First-principles data

| formula | theory | remark | thermochemical threshold at 0 K [eV] |
|---|---|---|---|
| polar dissociation of an isolated Fe(CO)4(PF3) molecule to Fe(CO)3(PF3)⁻ and CO⁺ by electron impact | B2GP-PLYP-D3(BJ)//ωB97X-D3(BJ) | not checked against measurements; the double hybrid and the other functionals disagree; spin-contaminated | 14.92 |
| the gas-phase dissociative ionization e⁻ + ScCp2(SiH3) → ScCp(SiH3) + Cp⁺ + 2 e⁻ | ωB97M-V//ωB97X-D3(BJ) | not checked against measurements | 12.70 |